Simulation summary

* cobaltite (cobalt arsenide sulfide): DFT-r2SCAN density 6.39 g cm⁻³, formation energy ΔEcp relative to the most competing phases 6 meV per atom; vs expt.: density = 6.33 g/cm³
* SiF4 (silicon(IV) fluoride) (F-43m): DFT-r2SCAN formation energy from the elements -3.33 eV atom⁻¹
* Ga2MgS2Te2 (R-3m): r2SCAN+rVV10 G-modulus 20 GPa, E 50 GPa
* Al2SeSi (I-42d): DFT-r2SCAN average volume per atom 23.4 Å^3/atom
* CdCsDySe3 (Cmcm): r2SCAN+rVV10 density 5.76 g cm⁻³, formation energy ΔEcp relative to the most competing phases -6 meV per atom; vs expt.: density = 5.755 g/cm³ (orthorhombic, 153 K, X-ray density)
* (0 1 3)-oriented InS3Sc surface (Fddd): DFT-r2SCAN specific surface energy 0.41 J/m²
* LuMn2Si2 (I4/mmm): DFT-r2SCAN density 7.46 g cm⁻³, formation energy ΔEcp relative to the most competing phases -49 meV per atom, crystal binding energy relative to isolated atoms 4.64 eV atom⁻¹, Fermi-level density of states 0.37 per eV per atom
* Co3Ga2V3 (Pn-3m): DFT-r2SCAN average volume per atom 12.1 Å^3/atom
* elpasolite F6GaNaRb2: AFQMC on cohesion (against r2SCAN) ΔE_coh (AFQMC − DFT) 0.01 eV atom⁻¹
* FeCo4Ga5 (P4/mmm): DFT-r2SCAN net spin moment 0.00 μ_B/atom
* Ho3O4Cl (Cmcm), (110) surface: r2SCAN+rVV10 specific surface energy 1.07 J/m²
* β-dialuminium titanium pentaoxide: G0W0 with the Bethe-Salpeter equation (from r2SCAN) (remark: estimated for the indirect exciton, with the direct one at 4.71 eV) theoretical optical energy gap from BSE on top of G0W0 4.48 eV
* B6Cr2Y (Immm): DFT-PBEsol bulk modulus B 246 GPa
* Br2ISr (C2/m): r2SCAN+rVV10 G-modulus 5 GPa, E 14 GPa
* BaZnO2 (barium zinc oxide) (P3_121): AFQMC on cohesion (with the RPA's size correction) E_coh (AFQMC) 4.466 eV atom⁻¹, correlation fraction of the cohesive energy (E_coh^corr/E_coh) 40 %
* NiPZr2 (P2_1/m): the RPA on formation and cohesion (on r2SCAN's orbitals) RPA cohesive energy 5.91 eV atom⁻¹
* MgV2O5 (Cmcm), gap: own, wavelength: 589, thickness: 500: r2SCAN+U with independent particles and r2SCAN+U's gap, where absorption reaches 1 per μm (remark: by direct transitions alone, 0.17 eV above the indirect gap) absorption onset (α = 1 μm⁻¹) 2.42 eV
* corundum-type dithallium trioxide: DFT-r2SCAN formation energy from the elements -0.76 eV atom⁻¹; vs expt.: Tl2O3 (Ia-3): formation enthalpy = -98 kcal/mol (298 K)
* Ba4FeNbO8 (P21/c): DFT-HSE06 formation energy from the elements -2.72 eV atom⁻¹
* orthorhombic perovskite strontium molybdenum trioxide (Imma): DFT-r2SCAN average volume per atom 12.6 Å^3/atom
* LaPtSb (F-43m): DFT-HSE06 theoretical Eg 0.78 eV
* CaLuMn4Si4 (P4/mmm): DFT-r2SCAN density 5.43 g cm⁻³, formation energy ΔEcp relative to the most competing phases 21 meV per atom, crystal binding energy relative to isolated atoms 4.33 eV atom⁻¹, Fermi-level density of states 0.55 per eV per atom
* (2 0 1)-oriented Al2Nb3 surface (P4/mbm): DFT-r2SCAN specific surface energy 2.46 J/m²
* Nb4O5 (P4_2/nmc): DFT-PBEsol bulk modulus B 248 GPa